First-principles data

1. monoclinic AgCuS6 (space group C2/m): HISS electronic DOS in a window of about ±0.2 eV centered on the Fermi energy 0.252 states/eV per atom
2. (110) tetragonal Zr2MoCu surface (space group P4/mmm), 9.4 Å film: MGGAC electronic DOS in a window of about ±0.2 eV centered on the Fermi energy 0.930 states/eV per atom
3. Nb3N (space group Pnma), (001) surface, 8.1 Å film: HISS+SOC theoretical bandgap energy 0.00 eV
4. hexagonal BaCdOS (space group P63mc): DFT (r2SCAN) (remark: doubtful) orientationally averaged effective hole mass (harmonic average) 1.132 m_0
5. monoclinic Mg2CdZn3O6 (space group Pm), neutral cadmium self-interstitial, 24-atom cell: hybrid DFT (HSE06) theoretical maximum gap around the Fermi energy 1.239 eV, theoretical HOMO-LUMO gap 1.208 eV
6. tetragonal BaSrYTaO6 (space group I-4): hybrid DFT (HSE06) mass per unit volume 6.750 g/cm³, average distance from each atom to its closest neighbor 2.157 angstrom, lattice parameter a 5.867 angstrom, c-axis lattice parameter 8.445 angstrom, Ba–neighbour distance averaged over the 12 closest atoms 2.967 angstrom, Sr–neighbour distance averaged over the 12 closest atoms 2.959 angstrom
7. (001) cubic PdPS surface (space group P213), 5.8 Å film: DFT-PBEsol surface energy 0.59 J m⁻²
8. (101) tetragonal Ge surface (space group P42/mnm), 9.7 Å film, hydrogen-capped: rev-vdW-DF2 ionization potential (IP) 5.17 eV